Al2SbAs (P-4m2), Fe on Al's site, an ordered alloy by r2SCAN+rVV10 -> Bader charge on Fe for defect charge state q = 0 0.72 e, Bader charge on Fe for defect charge state q = -1 0.64 e
InAl3P4 (P-43m), Fe on Al's site, an ordered alloy by r²SCAN -> Bader charge on Fe for defect charge state q = +1 0.88 e, Bader charge on Fe for defect charge state q = 0 0.96 e, Bader charge on Fe for defect charge state q = -1 0.82 e
C-type dysprosia, interstitial iron by r²SCAN -> Bader charge on Fe for defect charge state q = +5 1.85 e, Bader charge on Fe for defect charge state q = +3 1.59 e, Bader charge on Fe for defect charge state q = +2 1.25 e, Bader charge on Fe for defect charge state q = +1 0.80 e, Bader charge on Fe for defect charge state q = 0 0.35 e, Bader charge on Fe for defect charge state q = -1 -0.13 e